* clean AlN(10-10) slab, B atom (in B2H6; bonded to 3 H, and to N of the surface) of reacted B2H6 (rearranged), surface coverage 1.08 nm⁻²: PBEsol ΔSCF on r2SCAN+rVV10 geometries (remark: not checked against measurements; other products may be lower) core-level B 1s binding-energy shift (relative to B bonded to 4 H and B in gaseous B2H6) -1.94 eV
* Mg_3 on bare Ge(100)-p(2×2) featuring buckled surface dimers, no passivation, most stable flat-lying geometry: r2SCAN+rVV10 (remark: may include a change of the surface itself; the flat form isn't level) shortest Mg-Mg distance within the cluster 2.96 Å, shortest distance to a surface Ge atom 2.65 Å, net Hirshfeld spin moment on the cluster 0.0 μB, adhesion energy against the free cluster frozen in this shape (positive if bound) 5.50 eV
* amorphous multicomponent oxide with In, Ga and Zn cations in a mole ratio of 1:2:1, O atom (bonded to 1 In, 2 Ga and 1 Zn; 3.01 Å from the defect) at an O vacancy holding one H (charge +1; as H on metal; the missing O was bonded to 1 In and 2 Ga; nearest metals Ga at 1.9 Å, In at 2.1 Å, Ga at 2.4 Å, Zn at 2.8 Å and In at 3.6 Å): LAK on r2SCAN geometries (remark: such values missed their lab check; a learned potential made the glass) quadrupole coupling C_Q of ¹⁷O -1.94 MHz
* Zn_6/β-Si3N4(0001) (bare surface), putative global minimum, unreacted with the surface: DFT (PBEsol) (remark: the same calculation in r2SCAN+rVV10 missed its lab check; the intact adatom is only metastable; a cluster changed between flat and heaped in this method; the surface is metastable, as it has a lower form; the flat form isn't level) binding energy per atom against isolated adatoms (positive if bound) 0.23 eV, energy to detach one atom as an isolated adatom 0.15 eV
* Si(111) with a full layer of Cl, one on each top Si atom, etch step (*Si)2SiCl2 + F(g) → (*Si)SiCl2F + *Si• (F• breaking the Si-Si back bond; once the site has reacted with 1 Cl2), surface unit cell of 1.15 nm²: HSE06-D3(BJ)//r2SCAN+rVV10 with a CCSD(T) cluster correction (remark: not checked against measurements; an adsorbed atom starts beneath the surface; includes the strain of a crowded layer) adsorption energy before reaction (negative if bound) -0.16 eV
* pre-reaction complex of the gas-phase ligand exchange GaH(C2H5)2 + AlH3 → GaH2(C2H5) + AlH2(C2H5), spin-zero state: PBE0-D3(BJ)//ωB97X-D3(BJ) (remark: not checked against measurements) enthalpy at 298 K relative to the separated reactants -137.6 kJ/mol
* aqueous species Ge(C2H4O2)(OH)(H2O)⁺, distorted trigonal pyramidal, singlet, ligand bound by 1 carboxyl O, protonated at carboxyl O; ligand, in any protonation state: acetate: B3LYP-D4/C-PCM with no outer waters highest harmonic wavenumber 3771 cm-1
* SiHCl3* on acac-precovered CoSi(100) (mixed Co–Si termination, 2.6 acac ligands/nm²), 1.56 nm² cell, acac: acetylacetonate: rev-vdW-DF2 (remark: this method missed its lab check on clean surfaces; a pose with a barely broken bond is lower; an adsorbed state may be short-lived; it may split as it lands; the clean surface's cell may differ in width; it binds differently on the clean surface) change in adsorption energy from the clean surface (positive if weaker) 0.66 eV
* pristine (-111) facet of m-ZrO2, N atom (bonded to H and 2 C, and to Zr of the surface) of intact adsorbed HNMe2, surface coverage 0.75 nm⁻²: r2SCAN on r2SCAN+rVV10 geometries Bader charge of N (ground state) -1.24 e, Bader charge of N (with the core hole, counting its charge) -1.24 e, adsorbate's gain of Bader electrons with the core hole (which overstates the charge transfer) 0.17
* wurtzite ZnO doped with 33.3% Mn on the cation sites, σ = 0, Zn32Mn16O48 SQS (one configuration), lowest path found for P reversal of 48 f.u., no constraint on the path: r2SCAN meta-GGA (remark: not checked against measurements; an electronic state is unsure; a structure has almost no gap, so the k-mesh may be too coarse; its saddle is one of uniform reversal) switching barrier 82.4 meV per formula unit
* amorphous In2O3, O atom (bonded to 4 In; to 3 In without the defect; 3.95 Å from the defect) at interstitial H (charge -1; as a hydroxyl; nearest metals In at 2.5 Å, In at 2.6 Å, In at 2.6 Å, In at 2.7 Å and In at 3.0 Å): r2SCAN meta-GGA (remark: such values missed their lab check; a learned potential made the glass; it may ionize in a larger cell; metals trap two of the electrons, and in HSE06 such forms are almost never as stable as charge +1; includes a lasting rearrangement of the glass) quadrupole coupling C_Q of ¹⁷O -3.35 MHz, field-gradient asymmetry η 0.60
* the reaction CH3OH* → CH3* + OH* on Ir(211) precovered with 1.8 CH2CHCH2 per nm², 1.09 nm² cell: RPBE//rev-vdW-DF2 activation barrier from the adsorbed reactant 1.57 eV, reverse activation barrier from the separately adsorbed products 2.60 eV, energy of the transition state relative to the gas-phase reactant 1.59 eV, energy of the transition state less that on the clean surface, both relative to the gas 0.26 eV